Computed values

formula & symmetry & case & functional & remark & result & experiment \\
\hline
VNi$_2$Al intermetallic & P4/mmm, #123 & - & PBEsol+SOC & - & computed band gap 0.00 eV & VNi2Al (Heusler, Fm-3m): band gap = 0 eV (a metal, no gap) \\
Pd8Au2Te & C2/m & (110) surface, 3.9 Å film & PBEsol & - & DOS within ~0.2 eV of E$_F$ 1.292 states/eV per atom & - \\
LaCoN3 & P-1 & (100) surface, 16.2 Å film & HSE06 & - & computed E$_g$ (direct) 1.618 eV & - \\
LuHOSe & P2$_1$/m, #11 & (100) slab, 15.2 Å film & MACE-MPA-0 (machine-learned potential) & - & surface energy 0.49 J/m2 & - \\
Ni$_4$ZrTiHfSi$_4$ & Imm2, #44 & - & r²SCAN+rVV10 & - & energy of mixing ΔE$_{mix}$ (reference states: Hf$_2$ZrNi$_4$Si$_4$ and Ti$_2$ZrNi$_4$Si$_4$, both in space group Immm) 4.835 meV per atom & - \\
Cd2Mn3O8 & C2/m & (110) surface, 10.0 Å film & HSE06 & not the ground state & surface energy 1.10 J/m2 & - \\
MnRh$_2$In intermetallic & P4/mmm, #123 & lead-on-indium substitution ($\mathrm{Pb_{In}}$), under -1% of biaxial strain in the (001) plane, 1 in 8 & PBEsol & - & DOS within ~0.4 eV of E$_F$ 0.598 states/eV per atom; spin polarization near the Fermi level 59.97 %; net spin magnetisation per cell 34.81 μB; maximum local spin moment 3.587 μB & - \\
Zr$_4$AsN$_2$S & P-6m2, #187 & neutral interstitial nitrogen ($\mathrm{N_{i}}$), 32-atom cell & r²SCAN & - & largest host-atom relaxation distance 0.174 Å & - \\
La5Ir2 & C2/c & (001) surface, 3.6 Å film & PBEsol & - & surface energy 0.98 J/m2 & - \\
Ga$_5$P$_2$As$_2$Sb & C2, #5 & indium-on-gallium substitution ($\mathrm{In_{Ga}}$) (next to 2 As and 2 P), 1 in 15 & PET-MAD-S 1.6 (machine-learned potential) & - & substitutional energy 0.22 eV & - \\
rock-salt GaN & - & titanium-on-gallium substitution ($\mathrm{Ti_{Ga}}$), 1 in 27 & r²SCAN & - & length of lattice vector a 4.230 Å; ⟨d$_{NN}$⟩ (dopant site, 6-fold coordination) 2.103 Å; volumetric strain based on volume per atom 0.935 % & - \\
IrPd$_2$Zn$_5$ intermetallic & I4/mmm, #139 & (100) slab, 5.8 Å film & HSE06 & - & computed band gap 0.00 eV & - \\